PBE0-D3(BJ)//ωB97X-D3(BJ) run on gaseous SiMe3(NCO), name: (isocyanato)trimethylsilane (remark: not checked against measurements; the ion is at best metastable; a dipole-bound anion wouldn't show in this basis) finished: AEA = -0.61 eV
ωB97M-V//ωB97X-D3(BJ) run on gaseous SnMe3(NHtBu), name: (tert-butylamido)trimethyltin (remark: not checked against measurements; the ion is at best metastable) finished: AEA = -0.58 eV, E(neutral) − E(anion) at the anion's equilibrium geometry = 0.93 eV
PBE0-D3(BJ)//ωB97X-D3(BJ) run on gaseous BrCN, name: cyanogen bromide (remark: not checked against measurements) finished: AEA = 1.34 eV, E(neutral) − E(anion) at the anion's equilibrium geometry = 3.85 eV
ωB97M-V//ωB97X-D3(BJ) run on gaseous C6F14, name: perfluorohexane (remark: not checked against measurements) finished: adiabatic electron affinity EA_ad (pronounced bond stretching in the anion) = 0.11 eV, VDE (anion optimizes to a highly stretched structure) = 3.19 eV
r2SCAN-D4//ωB97X-D3(BJ) run on gaseous InMe3(NH3), name: amminetrimethylindium (remark: not checked against measurements; the ion is at best metastable; a dipole-bound anion wouldn't show in this basis) finished: adiabatic electron affinity (optimised anion fragmented but still loosely held together) = -0.10 eV
r2SCAN-D4//ωB97X-D3(BJ) run on gaseous LuBr, name: lutetium monobromide (remark: not checked against measurements; includes a large, rough spin-orbit shift; more diffuse functions might bind the anion more) finished: AEA = 0.62 eV, E(neutral) − E(anion) at the anion's equilibrium geometry = 0.64 eV
ωB97M-V//ωB97X-D3(BJ) run on gaseous CH3CH2CH(CH3)N (remark: not checked against measurements) finished: AEA = 0.33 eV
ωB97M-V//ωB97X-D3(BJ) run on gaseous Se(OiPr), name: isopropoxoselenium (remark: not checked against measurements) finished: AEA = 1.80 eV